Computed values

monoclinic Lu1 N6 Sc1 W2 (C2/c) / r2SCAN, of the electrons alone, at long wavelengths / birefringence 0.092 / refractive index n 2.668
tetragonal Br5 Li1 Pb2 (I4/mcm) / r2SCAN, of the electrons alone, at long wavelengths / birefringence 0.330 / refractive index n 2.069